Simulation summary

- MnAl2 in Fddd, neutral C interstitial, 24-atom cell, Al-rich: PET-OMat-S (machine-learned potential) defect formation energy 0.6 eV
- Mg<sub>2</sub>Cd<sub>2</sub>Se<sub>3</sub>Te in #8: HISS+SOC calculated widest gap near the Fermi level 2.138 eV, calculated gap between filled and empty levels 2.138 eV